DFT results

At the LAK on r²SCAN geometries level, an In atom (bonded to 5 O at 2.06 to 2.32 Å) in low-density non-crystalline InGaZnO₄ (mass density 5.53 g/cm³) (defect-free, melt-quenched sample 5) (remark: such values missed their lab check, which had only other elements; a learned potential made the glass) shows a QCC C_Q for In-115 of 231 MHz.